Calculated properties

crystal, space group, case, functional, calculated bandgap [eV], lab value
Sr₂Bi₂Se₅, P-3m1, -, HSE06 hybrid DFT, 1.2, -
CrB-type SrSi, -, (100)-plane biaxial strain: +2.4%, DFT (PBEsol), 0.0, -
ScGaSb₂, R-3m, -, r2SCAN+rVV10, 0.0, -
PtO, P42/mmc, on the lattice of PdO, HSE06 hybrid DFT, 0.9, PtO (phase not stated): band gap = 1.3 eV (anodic passive film on the metal)
C, Fd-3m, -, GW (G0W0@LDA), 5.6, band gap = 5.47 eV (diamond II)
NiP₂S₄, C2/m, at the lattice parameters of NiV₂S₄, revPBE, 0.0, -
InAlSb2, P3m1, -, HSE06 hybrid DFT, 1.0, -
Nb₃VC₂, P3m1, +1.5% shear deformation between [1-100] and [11-20], DFT-LDA, 0.0, -